Computed values

When NbS2 (phase not stated) is measured, the cohesive energy is 5.68 eV per atom. When NbS2 (rhombohedral, R3m) is measured, the density is 4.4 g/cm³ (298 K). We ran DFT (r2SCAN) on 1T-NbS2 (space group P-3m1) and found that its crystal density is 4.27 g/cm³, its formation energy with respect to competing phases is 43 meV per atom, its cohesive energy per atom is 5.28 eV atom⁻¹ and its D(E$_{F}$) is 0.67 per eV per atom.
When SnHgNa2Te4 (space group #121) is calculated with r2SCAN+rVV10, the crystal density is 5.93 g/cm³, the formation energy with respect to competing phases is 11 meV per atom and the cohesive energy per atom is 2.61 eV atom⁻¹.